Computed values

reaction Ir(acac)3* + O* → Ir(CH3C(O)CC(CH3)O)(acac)2* + OH* on Ir(211) precovered with 5.5 O per nm², 1.82 nm² cell, acac: acetylacetonate by RPBE//rev-vdW-DF2 (remark: the layer rearranges into a higher form than its reference, and a lower one may exist; the search may have missed a lower arrangement of the layer; the clean surface's cell may differ in width) -> transition-state destabilization relative to the clean surface, both energies referenced to the gas (positive = less stable) 2.66 eV
dissociation of adsorbed HCOOH to adsorbed HCO and OH on the Mo(321) surface with C<sub>6</sub>H<sub>6</sub> preadsorbed at a coverage of 1.2 nm⁻², cell cross-section 1.67 nm^2 by optB88-vdW//rev-vdW-DF2 (remark: the same calculation in rev-vdW-DF2 missed its lab check on clean surfaces' barriers; the clean surface's cell may differ in width) -> transition-state destabilization relative to the clean surface, both energies referenced to the gas (positive = less stable) -0.10 eV
reaction Rh(C2H4)2(acac)* → Rh(C2H4)2* + acac* on Rh(111) precovered with 10.2 Si per nm², 1.57 nm² cell, acac: acetylacetonate by optB88-vdW//rev-vdW-DF2 (remark: the same calculation in rev-vdW-DF2 missed its lab check on clean surfaces' barriers; the saddle has no imaginary mode on a rigid slab; the surface itself rearranges; the clean surface's value is doubtful) -> transition-state destabilization relative to the clean surface, both energies referenced to the gas (positive = less stable) -1.70 eV
step Ru(acac)2(CO)<sub>2</sub>* → Ru(acac)(CO)<sub>2</sub>* + acac* on an Ru(0001) slab carrying 13.2 preadsorbed Al per nm², 1.59 nm² cell, acac: acetylacetonate by RPBE//rev-vdW-DF2 (remark: the surface itself rearranges; the search may have missed a lower arrangement of the layer; it binds differently on the clean surface; the clean surface's value is doubtful) -> transition-state destabilization relative to the clean surface, both energies referenced to the gas (positive = less stable) -0.46 eV